DFT results

BrGeIY2 (P3m1)
functional: DFT-PBE
theoretical band gap: 0.19 eV

Br6ClGa2Li (P2_1)
functional: r2SCAN+rVV10
theoretical band gap: 3.78 eV

ZrOS (P213)
functional: DFT-HSE06
theoretical band gap: 3.54 eV

AsLaRh (I4_1md)
functional: r2SCAN+rVV10
theoretical band gap: 0.00 eV

CuSi4P3 (Cc)
functional: DFT-HSE06
theoretical band gap: 0.83 eV

BeF3Rb (Pnma)
functional: r2SCAN+rVV10
theoretical band gap: 7.78 eV

CsI3Sn (P4/mbm)
functional: DFT-HSE06
theoretical band gap: 0.72 eV

Hf6N2O9 (Cm)
functional: DFT-PBE
theoretical band gap: 3.40 eV